Computed values

With rev-vdW-DF2, we obtain for MeNH2 adsorbed on bare Cu(111) (coverage 1.14 × 10¹⁴ cm⁻², molecular state) a minimum N-Cu distance between adsorbate N and surface Cu of 2.11 Å.